Simulation summary

Calculations on SiGe7 (P-4m2) (+3% uniaxial strain along [001]) with DFT-HSE06 yield a calculated bandgap energy of 0.60 eV.
With HSE06+D3(BJ), we obtain for Sn₂S₃Se (P1̄, no. 2) a calculated bandgap energy of 1.62 eV.